At the HSE06-D3(BJ)//r2SCAN+rVV10 level, the etch step *Ga + *NH2 + HF(g) + NH3(g) → *Ga-F + NH3(g) + NH3(g) (HF turning NH2 into NH3, with NH3 as the proton's relay) on (0001)-oriented GaN whose top Ga sites are 75% NH2-covered and otherwise NH3-covered (simulation cell with a 1.05 nm² cross-section parallel to the surface) (remark: not checked against measurements; includes a rearrangement after desorption; the polar slab has an unscreened field) shows an energy to desorb both gaseous products of -0.81 eV.

At the r2SCAN+rVV10 level, the etch step *Ga + *OH + HF(g) + H2O(g) → *Ga-F + H2O(g) + H2O(g) (HF turning OH into H2O, with H2O as the proton's relay) on beta-Ga2O3(010) bearing 5.8 terminal OH/nm² and 5.8 bridging OH/nm² (computational cell spanning 1.37 nm² in the surface plane) (remark: not checked against measurements; a better way to the gas may need less) shows a ΔE_des for removal of both gas-phase products of 2.11 eV.

At the rev-vdW-DF2//r2SCAN+rVV10 level, the etch step (*O)Si(CH3)3 + HF(g) + MeOH(g) → (*O)SiF(CH3)2 + CH3OH(g) + CH4(g) (HF replacing CH3, with MeOH as the proton's relay) on tetragonal α-cristobalite SiO2(101) slab covered by 2.4 OSi(CH3)3 and 2.4 OH per nm² (simulation cell with a 1.63 nm² cross-section parallel to the surface) (remark: not checked against measurements; a better way to the gas may need less) shows an energy to desorb both gaseous products of 0.87 eV.

At the RPBE//r2SCAN+rVV10 level, the etch step *Ti + *OH + HF(g) + NH3(g) → *Ti-F + H2O(g) + NH3(g) (HF turning OH into H2O, with NH3 as the proton's relay, with its F going to Ti) on SrO-terminated tetragonal SrTiO3(001), hydroxylated, bearing 3.3 μ2-OH between Sr pairs and 3.3 lattice OH per nm² (simulation cell with a 1.21 nm² cross-section parallel to the surface) (remark: not checked against measurements; a better way to the gas may need less; the surface is metastable, as it has a lower form) shows an energy to desorb both gaseous products of 0.67 eV.

At the HSE06-D3(BJ)//r2SCAN+rVV10 level, the etch step *Zr + *OH + HF(g) + NH3(g) → *Zr-F + H2O(g) + NH3(g) (HF turning OH into H2O, with NH3 as the proton's relay) on hydroxylated monoclinic ZrO2(-111), with 2.3 terminal OH, 2.3 bridging OH and 2.3 H2O per nm² (1.33 nm² cell) (remark: not checked against measurements; a better way to the gas may need less; the product is barely a minimum) shows a ΔE_des for removal of both gas-phase products of 1.78 eV.